When the gas-phase MoO$_{2}$F$_{2}$···Al(C$_{2}$H$_{5}$)$_{3}$ adduct formed prior to ligand exchange to MoO$_{2}$(C$_{2}$H$_{5}$)F and Al(C$_{2}$H$_{5}$)$_{2}$F (singlet) is calculated with ωB97M-V//ωB97X-D3(BJ) (remark: not checked against measurements), the relative enthalpy ΔH at 298 K (isolated reactants taken as zero) is -55.2 kJ/mol. We ran one-shot HSE06 on r2SCAN+rVV10 orbitals and geometries on a substrate-free Hf$_{0.5}$Zr$_{0.5}$O$_{2}$ film with a thickness of 5 cation layers, cut parallel to the (111) plane of the polar Pca21 crystal (polar axis c, Hf and Zr in alternate planes, with 1 H2O taken up on each face per 45 Å² cell) (remark: the same calculation in r2SCAN+rVV10 missed its lab check; includes the effect of the field from its faces' net charge) and found that its integral adsorption energy per H$_{2}$O, starting from the uncovered film (negative for exothermic uptake) is -1.453 eV. When wurtzite AlN with 16.7% La on the cation sublattice, the La atoms occupying only every other basal plane (stress-free, Al40La8N48 cell, single domain) is calculated with LDA (remark: not checked against measurements), the piezoelectric constant e$_{33}$ is 1.29 C/m2, the piezoelectric constant e$_{31}$ is -0.55 C/m2, the piezoelectric constant e$_{15}$ is -0.61 C/m2 and the effective piezoelectric stress coefficient e$_{31}$,f of a clamped film is -0.99 C/m2. We ran r2SCAN+rVV10 on a surface Al atom (bonded to 5 O, and to F of the adsorbate; 3.5 Å below the adsorbate-free surface's top heavy atom) beside intact adsorbed ClF3 on amorphous Al2O3 with 7.2 OH per nm² (coverage 0.90 per nm²) (remark: one small patch, and a learned potential made the glass; the surface is metastable, as it has a lower form; at best metastable, as a reacted form is lower) and found that its minimum Al–O bond length is 1.77 Å, its largest bond length d(Al–O) is 1.95 Å and its Al–F bond length to the adsorbate is 2.12 Å.